First-principles data

- amorphous InGaZnO4 (cooled at 3 K/ps), O atom (neighbours Ga at 1.81 Å (which has 4 O), Zn at 1.93 Å (4 O), Ga at 1.95 Å (4 O); 2.59 Å from the defect) at interstitial H (charge -1; as H on metal; nearest metals Ga at 1.6 Å, Zn at 2.0 Å, Zn at 2.4 Å, Ga at 3.1 Å and Zn at 3.1 Å): HSE06 on r2SCAN geometries (remark: such values missed their lab check; a learned potential made the glass; usually not the lowest form at this charge) ¹⁷O quadrupolar coupling constant C_Q 3.67 MHz, EFG tensor asymmetry 0.80